DFT results

* isolated Mn atom on a single WS2 layer: transition-state theory on PBEsol with r2SCAN+rVV10's prefactor (remark: the same calculation in r2SCAN+rVV10 missed its lab check on barriers; assumes that the spin changes freely along the path; functionals disagree on its spin) hopping rate per path in the easiest direction at 25 °C 380 s⁻¹, hopping rate per path in the easiest direction at 100 °C 38000 s⁻¹, hopping rate per path in the easiest direction at 250 °C 7e+06 s⁻¹, hopping rate per path in the easiest direction at 400 °C 1.3e+08 s⁻¹